Compound, Space group, System, Method, Result, lab value
La3Rh2In3, P-62m, -, DFT-r2SCAN, density of states within about 0.2 eV of the Fermi level 0.681 states/eV per atom, -
(100)-oriented AuRb3I2 surface, I4/mmm, 7.6 Å thick film, WC, ionization energy 4.44 eV, -
(10-11)-oriented Pd3Co2 surface, R-3m, 4.6 Å thick film, DFT-r2SCAN, density of states within about 0.2 eV of the Fermi level 1.001 states/eV per atom; spin polarisation near the Fermi level -57.34 %; largest spin moment on one atom 2.173 μB, -
Al, Fm-3m, "(001) surface, 12.0 Å film", PET-OMAD-S (machine-learned potential), surface energy 1.07 J/m2, Al (Fm-3m): mean surface energy = 0.98 J/m² (solid-vapor surface)